Simulation summary

According to DFT-r2SCAN, the (221) surface of Nb3Ni [Pm-3n] (no spin) has a work function of 3.8 eV.
At the r2SCAN+rVV10 level, the (100) face of BiInS₂ [P2₁/m, monoclinic] shows a work function of 4.7 eV.
At the DFT-r2SCAN level, the (101) face of Li₂BaMg₁₀ [Fmmm, orthorhombic] shows a work function of 3.2 eV.
According to DFT-r2SCAN, the (001) face of Zr₂Se₂S [C2/m, monoclinic] has a work function of 3.3 eV.
At the DFT-r2SCAN level, the (122) face of Cu₆Zn₂Ge [P-1, triclinic] shows a work function of 4.8 eV.
According to DFT-r2SCAN, the (10-1) face of Ti₆C₅ [C2/m, monoclinic] has a work function of 3.9 eV.
According to r2SCAN+rVV10, the (102) surface of CaAg6Ge2 [P4/mmm] has a work function of 4.1 eV.
According to DFT-r2SCAN, the (01-12) face of Li₂Ca₂Cu₁₅ [R-3m, rhombohedral] has a work function of 3.6 eV.
At the DFT-r2SCAN level, the (001) face of MnPd₂ [Pnma, orthorhombic] shows a work function of 4.2 eV.
At the DFT-r2SCAN level, the (211) face of Cu₃Ge [Pm-3m, cubic] shows a work function of 4.6 eV. As measured, Cu3Ge (ε1, orthorhombic, Pmmn) has a work function of 4.47 eV (film, epitaxial on c-plane sapphire, average, calibrated against HOPG, KPFM).
According to DFT-r2SCAN, the (100) face of Ni₃RuSi₂ [P2₁/m, monoclinic] (no spin) has a work function of 4.3 eV.
At the DFT-r2SCAN level, the (20-1) surface of NbAs2 [C2/m] shows a work function of 5.0 eV.
At the DFT-r2SCAN level, the (107) face of La₃Cu₂ [I4/mmm, tetragonal] shows a work function of 2.7 eV.
According to DFT-r2SCAN, the (201) face of Ti₂ReB₂ [P4/mbm, tetragonal] has a work function of 4.5 eV.
According to DFT-r2SCAN, the (10-10) face of Zr₆CuPb₂ [P-62m, hexagonal] has a work function of 3.9 eV.
According to DFT-PBEsol, the (110) face of Zr₄CN [Imma, orthorhombic] has a work function of 3.5 eV.
According to DFT-r2SCAN, the (10-10) face of ScCrC₂ [P6₃/mmc, hexagonal] has a work function of 3.2 eV.
At the DFT-r2SCAN level, the (100) face of B1 ScAs shows a work function of 4.3 eV.
According to DFT-r2SCAN, the (130) surface of V4Si2C [Pbam] has a work function of 4.2 eV.
According to DFT-r2SCAN, the (101) face of Ti₅Si₄ [P4₁2₁2, tetragonal] has a work function of 4.6 eV.
At the r2SCAN+rVV10 level, the (201) face of B20 CoSi (no spin) shows a work function of 5.0 eV. As measured, CoSi (P213) has a work function of 4.87 eV (polycrystal).
At the DFT-r2SCAN level, the (112) face of orthorhombic MnCoSi shows a work function of 4.6 eV.
At the r2SCAN+rVV10 level, the (151) face of LaCu₂Sb₂ [Cmcm, orthorhombic] shows a work function of 4.2 eV.
According to DFT-r2SCAN, the (10-1) face of Zr₂NiP [P2₁/m, monoclinic] (no spin) has a work function of 3.0 eV.
According to DFT-r2SCAN, the (111) face of In₁₁S₁₆ [P-4m2, tetragonal] has a work function of 5.7 eV.
According to DFT-PBEsol, the (211) face of Ti₃Si [P4₂/n, tetragonal] has a work function of 4.2 eV.
At the r2SCAN+rVV10 level, the (310) face of Ta₄Nb₄Ru [I4/mmm, tetragonal] shows a work function of 3.9 eV.
At the r2SCAN+rVV10 level, the (100) surface of CaPtP [Pmc21] shows a work function of 2.2 eV.
At the DFT-r2SCAN level, the (112) face of LuPt₂Si₂ [I4/mmm, tetragonal] shows a work function of 4.5 eV.
At the DFT-r2SCAN level, the (221) face of A15 Ta₃Au [Pm-3n, cubic] shows a work function of 4.0 eV.
According to r2SCAN+rVV10, the (10-11) face of Sr₃Pd₂ [R-3, rhombohedral] has a work function of 2.8 eV.
At the DFT-r2SCAN level, the (10-1) face of Hf₂IrGe [P2₁/m, monoclinic] shows a work function of 3.5 eV.